DFT results

1. ordered HgSn0.5Si0.5P2 in I-4: the study of doping limits (r2SCAN, against HSE06's band edges) p-type doping limit above the valence-band top 0.44 eV, n-type doping limit below the conduction-band bottom -0.19 eV
2. defect chalcopyrite CdIn2Te4: the study of doping limits (r2SCAN+rVV10, against HSE06's band edges) p-type doping limit above the valence-band top 0.47 eV, n-type doping limit below the conduction-band bottom 0.22 eV
3. ordered In0.5GaAl0.5O3 in Cm: the study of doping limits (r2SCAN, against HSE06's band edges) p-type doping limit above the valence-band top 0.99 eV, n-type doping limit below the conduction-band bottom -0.67 eV
4. Ca2BiO2(AsO4) in Cmc21: the study of doping limits (r2SCAN, against HSE06's band edges) p-type doping limit above the valence-band top 0.75 eV, n-type doping limit below the conduction-band bottom 1.12 eV
5. cubic AlAs: the study of doping limits (r2SCAN+rVV10, against HSE06's band edges) p-type doping limit above the valence-band top -0.34 eV, n-type doping limit below the conduction-band bottom -0.56 eV, lower doping limit -0.56 eV
6. Zn3Al2Te6 in C2: the study of doping limits (r2SCAN, against HSE06's band edges) p-type doping limit above the valence-band top 0.35 eV, n-type doping limit below the conduction-band bottom 0.78 eV
7. stannite-type Cu2MgSnSe4: the study of doping limits (r2SCAN+rVV10, against HSE06's band edges) p-type doping limit above the valence-band top 0.12 eV, n-type doping limit below the conduction-band bottom 0.36 eV
8. K2PbO2 in P-1: the study of doping limits (r2SCAN, against HSE06's band edges) p-type doping limit above the valence-band top 0.17 eV
9. Ga2SnTe in I-42d: the study of doping limits (r2SCAN+rVV10, against HSE06's band edges) p-type doping limit above the valence-band top -0.16 eV, n-type doping limit below the conduction-band bottom 0.17 eV
10. chalcopyrite CuGaSe2: the study of doping limits (r2SCAN+rVV10, against HSE06's band edges) p-type doping limit above the valence-band top -0.36 eV, n-type doping limit below the conduction-band bottom 0.55 eV, lower doping limit -0.36 eV
11. ordered Sr0.8Ca0.2O in R-3m: the study of doping limits (r2SCAN, against HSE06's band edges) p-type doping limit above the valence-band top 0.23 eV, n-type doping limit below the conduction-band bottom -0.25 eV
12. Zn3Al2S6 in C2: the study of doping limits (r2SCAN, against HSE06's band edges) p-type doping limit above the valence-band top 1.21 eV, n-type doping limit below the conduction-band bottom 1.00 eV